r2SCAN on HSE06 geometries gives a vacancy of Ga next to a vacancy of O in InGaZnO4 [P2/m] (Ga and Zn ordered in rows, charge 0, spin 1/2, on the O site with 2 Ga and 2 Zn at a mean 1.99 Å, about C1 symmetry, nucleus: In with 6 O at 2.10 to 2.26 Å, 4.75 Å from the atom with the most spin) a quadrupole coupling eQVzz/h of ¹¹⁵In of 187 MHz and a net spin on the atom (in its Voronoi cell) of 0.000 electrons. DD-PBE0 on HSE06 geometries gives interstitial F in bixbyite In2O3 [Ia-3] (charge 0, spin 1/2, about C1 symmetry, nucleus: In with 5 O at 2.11 to 2.21 Å and 1 F at 2.12 Å, 3.16 Å from the atom with the most spin) a quadrupole coupling eQVzz/h of ¹¹⁵In of 227 MHz and a net spin on the atom (in its Voronoi cell) of -0.002 electrons.